Task: estimate the LC-ωPBE-D3(BJ)/SMD//B3LYP-D4 result for breaking of the SiH(OH)-SiH2 Si-Si bond of the cyclic cluster SiH(OH)(SiH2)5 by OH⁻ in water (amorphous silicon modelled as a ring cluster) (3 further explicit waters, etchant at 1 mol/L, associative path) (remark: this method missed its lab check).
Answer: free energy of the product complex with respect to the isolated reactants at 25 °C -83.7 kJ mol⁻¹

Task: estimate the PBE0-D3(BJ)/SMD//B3LYP-D4 result for the aqueous cleavage of the In-O bond of In(OH)2(H2O)-OSi(OH)3 (a cluster model of a silicate of In) by HF with H3O⁺ (3 further explicit waters, etchant at 1 mol/L, its parts already together, a path on which the metal first binds the new group) (remark: this method missed its lab check; includes the metal's uptake of water; the metal may hold too few waters; forms with a further bridge, which can be much lower, were left out).
Answer: free energy of the product complex with respect to the isolated reactants at 25 °C -83.3 kJ mol⁻¹

Q: What does r2SCAN-D4/SMD//B3LYP-D4 give for the aqueous-phase reaction of F⁻ with SiF3-SiH2SiH3 (Si cluster model) that breaks the Si-Si bond (3 further explicit waters, etchant at 1 mol/L, associative path) (remark: this method missed its lab check)?
A: The free energy of the product complex with respect to the isolated reactants at 25 °C is -127.0 kJ mol⁻¹.

Task: estimate the PBE0-D3(BJ)/SMD//B3LYP-D4 result for the breaking of the Si-N bond of Si(OSiH3)2(NH2)-NHSiH3 by a pair of HF in water (silicon oxynitride cluster model) (3 further explicit waters, etchant at 1 mol/L, its parts already together, associative path) (remark: this method missed its lab check).
Answer: free energy of the product complex with respect to the isolated reactants at 25 °C -51.9 kJ mol⁻¹

Q: What does ωB97M-V/SMD//B3LYP-D4 give for the aqueous cleavage of the Sc-N bond of Sc(OH)F(H2O)-NHSc(OH)2(H2O) (a cluster model of ScN) by HF2⁻ (3 further explicit waters, etchant at 1 mol/L, a path on which the metal first binds the new group) (remark: this method missed its lab check; includes the metal's uptake of water; the metal may hold too few waters; forms with a further bridge, which can be much lower, were left out)?
A: The free energy of the product complex with respect to the isolated reactants at 25 °C is -214.7 kJ mol⁻¹.

Q: What does ωB97M-V/C-PCM//B3LYP-D4 give for HF2⁻ attack on a MoO2(OH)-OMoO2OH cluster representing MoO3 with Mo–O bond rupture in aqueous medium (6 further explicit waters, etchant at 1 mol/L, a path on which the metal first binds the new group) (remark: this method missed its lab check; includes the metal's uptake of water; the metal may hold too few waters; forms with a further bridge, which can be much lower, were left out)?
A: The free energy of the product complex with respect to the isolated reactants at 25 °C is -74.5 kJ mol⁻¹.

Q: What does PBE0-D3(BJ)/SMD//B3LYP-D4 give for the silicon nitride wet-etch step in which aqueous F⁻ with NH4⁺ breaks the Si-N bond of the model cluster Si(NHSiH3)(NH2)2-NHSiH3 (3 further explicit waters, etchant at 1 mol/L, its parts already together, associative path) (remark: this method missed its lab check)?
A: The free energy of the product complex with respect to the isolated reactants at 25 °C is -37.0 kJ mol⁻¹.

Q: What does LC-ωPBE-D3(BJ)/SMD//B3LYP-D4 give for the aqueous cleavage of the Zr-O bond of ZrF3-OSi(OH)3 (a cluster model of a silicate of Zr) by H3PO4 (3 further explicit waters, etchant at 1 mol/L, a path on which the metal first binds the new group) (remark: this method missed its lab check; includes the metal's uptake of water; the metal may hold too few waters; forms with a further bridge, which can be much lower, were left out)?
A: The free energy of the product complex with respect to the isolated reactants at 25 °C is -80.4 kJ mol⁻¹.

Q: What does ωB97M-V/SMD//B3LYP-D4 give for the aqueous cleavage of the Si-O bond of Si(OH)3-OAs(OH)2 (a cluster model of arsenic-doped oxide) by HF with H3PO4 (3 further explicit waters, etchant at 1 mol/L, its parts already together, associative path) (remark: this method missed its lab check)?
A: The free energy of the product complex with respect to the isolated reactants at 25 °C is -1.9 kJ mol⁻¹.

Task: estimate the LC-ωPBE-D3(BJ)/SMD//B3LYP-D4 result for the aqueous-phase Si-C oxidation of Si(OH)F2-CH2SiH3 (cluster model of either SiC or SiCO) by H2O2 with F⁻ ion (3 further explicit waters, etchant at 1 mol/L, its parts already together, multistep oxidation) (remark: this method missed its lab check).
Answer: free energy of the product complex with respect to the isolated reactants at 25 °C -316.6 kJ mol⁻¹

Q: What does r2SCAN-D4/SMD//B3LYP-D4 give for the aqueous cleavage of the Ge-Ge bond of Ge(OGeH3)3-GeH3 (a cluster model of germanium under its native oxide) by F⁻ (3 further explicit waters, etchant at 1 mol/L, associative path) (remark: this method missed its lab check)?
A: The free energy of the product complex with respect to the isolated reactants at 25 °C is 12.1 kJ mol⁻¹.

Task: estimate the DLPNO-CCSD(T)/CBS//B3LYP-D4 plus ωB97M-V/SMD solvation result for Ge-O bond cleavage in GeH3-OH by HF in aqueous solution (3 further explicit waters, etchant at 1 mol/L, associative path) (remark: this method missed its lab check).
Answer: free energy of the product complex with respect to the isolated reactants at 25 °C 12.9 kJ mol⁻¹

Task: estimate the DLPNO-CCSD(T)/CBS//B3LYP-D4 plus ωB97M-V/SMD solvation result for the aqueous reaction of water with the InP model cluster In(OH)2(H2O)-PH2 that breaks the In–P bond (1 further explicit water, in pure water, hydrolysis) (remark: this method missed its lab check; includes the metal's uptake of water; the metal may hold too few waters).
Answer: free energy of the product complex with respect to the isolated reactants at 25 °C 34.6 kJ mol⁻¹

Q: What does ωB97M-V/C-PCM//B3LYP-D4 give for Zn-O bond cleavage of the Zn(OH)(H2O)2-OSn(OH)3 cluster for an oxide of In, Ga, Zn or Sn such as IGZO or ITO, by oxalic acid in aqueous solution (3 further explicit waters, etchant at 1 mol/L, a path on which the metal first binds the new group) (remark: this method missed its lab check; includes the metal's uptake of water; the metal may hold too few waters; forms with a further bridge, which can be much lower, were left out)?
A: The free energy of the product complex with respect to the isolated reactants at 25 °C is -158.6 kJ mol⁻¹.

Q: What does ωB97M-V/C-PCM//B3LYP-D4 give for Si-N bond breaking by acid hydrolysis (H3O⁺ in water, Si3N4 cluster model Si(NH2)3-NH2) (6 further explicit waters, etchant at 1 mol/L, associative path) (remark: this method missed its lab check)?
A: The free energy of the product complex with respect to the isolated reactants at 25 °C is -147.6 kJ mol⁻¹.

Task: estimate the PBE0-D3(BJ)/SMD//B3LYP-D4 result for the hydrolytic Si–N bond cleavage in the silicon nitride model cluster Si(NH2)3–N(SiH3)2 by water with CH₃COOH assistance in the aqueous phase (3 further explicit waters, etchant at 1 mol/L, associative path) (remark: this method missed its lab check).
Answer: free energy of the product complex with respect to the isolated reactants at 25 °C -83.7 kJ mol⁻¹